First-principles data

first intermediate in the aqueous cleavage of the Si-P bond of SiF3-PH2 (a cluster model of phosphorus-doped silicon) by water, 3 further explicit waters, in pure water, associative path; at this point: adduct / B3LYP-D4/C-PCM / interatomic distance r(Si-P) for the bond to the departing group: 2.257 Å / d(Si–O) of the new bond: 1.730 Å / angle subtended at the central atom by the added group and the leaving group: 122 degrees